Simulation summary

- MnPd4CuGa2 [#123], under an applied pressure of 6 GPa: LDA magnetization M 0.00 Bohr magnetons per atom
- Nb2NiAl3 [#166]: LDA electronic DOS in a window of about ±0.2 eV centered on the Fermi energy 0.631 states/eV per atom
- HfSnPtSe6 [#156], at the lattice parameters of HfSnPtS6: r2SCAN+D3(BJ) average distance from each atom to its closest neighbor 2.579 Å, average Se-site bond length (3 nearest neighbors) 2.579 Å
- C6H14O5 [#5], under an applied pressure of 4.5 GPa: mBEEF (remark: doubtful) electron effective mass 2.93 m₀
- TaTi3Si4C8 [R3m], at 8 GPa: AM05 electronic DOS in a window of about ±0.4 eV centered on the Fermi energy 0.175 states/eV per atom
- Mo4Cu3 [#69]: HISS electronic DOS in a window of about ±0.2 eV centered on the Fermi energy 0.549 states/eV per atom
- PuSn3 [#221]: PBEsol (remark: not the ground state) incompressibility 70 GPa
- In2GaBNP3 [#1], biaxial ε∥ = -2%, (010) plane: PBEsol strain energy 8.715 meV atom⁻¹, mean in-plane normal stress in the tension-positive convention -4.010 GPa
- MoMnFeZn [F-43m]: PET-OMat-S (machine-learned potential) lowest optical phonon frequency at Γ (imaginary shown as negative) 163.2 cm^-1
- F [#69], under an applied pressure of 6 GPa: HSE06+D3 cell volume per atom 11.3 A^3/atom
- Cs4MoS4 [P-43m], on the lattice of Rb4MoS4: HSEsol magnetization M 0.22 Bohr magnetons per atom
- RbAgF6 [#148]: PBEsol+D3(BJ) hole effective mass (harmonic mean over directions) 5.411 m₀